With SevenNet-l3i5 (machine-learned potential), we obtain for AgBTe2 (I-42d) an average volume per atom of 25.3 A^3/atom.
Calculations on NbAlO4 (F-43m) with MACE-MPA-0 (machine-learned potential) yield a bulk modulus of 81 GPa.
With PBEsol, we obtain for Ba5In (P4/mmm) (-1.2% biaxial strain in the (100) plane) (remark: without LO-TO splitting) a highest Γ-point phonon frequency of 88 cm-1.
Calculations on TaSn2Se4Te2 (C2/m) (-1% isotropic strain within the (001) plane) with HSE06+D3(BJ) yield an average volume per atom of 25.2 A^3/atom.
Calculations on alpha-CoNaO2 (-1% isotropic strain within the (0001) plane) with PBEsol (remark: doubtful) yield a strain perpendicular to the (0001) plane of 0.679 %.
Calculations on K2AgIrCl6 (P-3m1) (+1% uniaxial strain along [1-100]) with PBEsol yield an average volume per atom of 27.1 A^3/atom.
Calculations on ThSi2-type YSi2 (+1.5% isotropic strain within the (110) plane) with optB88-vdW yield a density of states N(E) averaged over approximately E_F ± 0.2 eV of 0.356 states/eV per atom, an E_strained − E_unstrained of 4.552 meV/atom and an average in-plane stress (tensile positive) of 2.441 GPa.
Calculations on SnCo2Mn (P4/mmm) with PBEsol+DMFT yield a long-time d-shell moment in the paramagnet (maximum over sites) of 3.596 μ_B and a largest equal-time local magnetic moment of any d shell of 3.736 μ_B.
Calculations on Sc2ZnIn (Fm-3m) with r2SCAN yield a density of states N(E) averaged over approximately E_F ± 0.2 eV of 0.702 states/eV per atom and a mean magnitude of the group velocity on the Fermi surface of 3.101 10⁵ m/s.
With PBEsol, we obtain for Al2MgBa2As4 (C2/m) an E_f of -0.83 eV/atom.
Calculations on Zn2NiSi (I4/mmm) (fixed NiCu2Si cell) with LDA (VWN) yield a calculated band gap of 0.00 eV.
Calculations on PbZr2Ba3O9 (P-3m1) (-0.75% isotropic strain within the (0001) plane) with r2SCAN yield a static dielectric constant κ of 39.2.